{"compound": "Sn2S3Se", "space_group": "C2", "system": "Te substituting for S (site 2 of 2), 1 in 18", "method": "r2SCAN0", "theoretical widest gap near the Fermi level [eV]": 3.337, "theoretical gap between filled and empty levels [eV]": 3.337}
{"compound": "GeSiO4", "space_group": "P-421m", "system": "(001) surface, 16.7 Å film", "method": "r2SCAN+D3(BJ)", "electron affinity [eV]": 4.98}
{"compound": "K3OBr", "space_group": "P4/mbm", "system": "(100) facet, 18.2 Å thick", "method": "HISS", "electron affinity [eV]": 0.60}
{"compound": "stannite-type Cu2HgSnTe4", "system": "Se_Hg defect, sublattice concentration 1/4", "method": "BEEF-vdW", "remark": "doubtful: it includes the strain energy of another functional's geometry", "substitution energy [eV]": 1.15}
{"compound": "Ti5Ru4Ga", "space_group": "P4/mmm", "system": "Sn_Ga defect, sublattice concentration 1/4", "method": "r²SCAN", "substitution energy [eV]": 1.25}
{"compound": "KSe", "space_group": "P-62m", "system": "neutral V_Se defect (site 1 of 2), K-rich environment, 36 atoms per supercell", "method": "PBEsol", "formation energy [eV]": -1.07}
{"compound": "As2Se3", "space_group": "C2/m", "system": "Ru_As defect (6-fold site), sublattice concentration 1/12", "method": "LDA", "remark": "doubtful", "net spin moment of the cell [μB]": 0.437, "largest spin moment on one atom [μB]": 0.199}
{"compound": "Ag6TeO6", "space_group": "R-3", "method": "HSE03", "theoretical smallest direct gap [eV]": 1.636}